{"compound": "fluorinated monoclinic HfO2(-111) surface with 18.3 F atoms per nm²", "system": "one impact of a neutral 25 eV He atom, 0° incidence, line of flight 1.14 Å from F located 1.0 Å above the top and 1.30 Å from Hf located 0.5 Å under the top, surface temperature 0 K, at the frame of greatest force on the projectile", "method": "r²SCAN molecular dynamics", "remark": "the slab is thin for this impact; one trajectory, not a mean", "projectile depth below the topmost host atom (negative if above) [Å]": 4.47}